DFT results

BaAu [Pnma], (110) surface by DFT (PBE) -> vacuum work function 2.48 eV
Si: the Si(001) surface with 2 B and 4 H added, structure 7fece4 by PBEsol -> ΔE vs. initial structure -4.51 eV
K2Pd3As(0001) [R-3m] by r2SCAN meta-GGA -> specific surface energy 0.51 J/m^2
VW(001) [Cmmm] by r²SCAN+rVV10 -> specific surface energy 3.48 J/m^2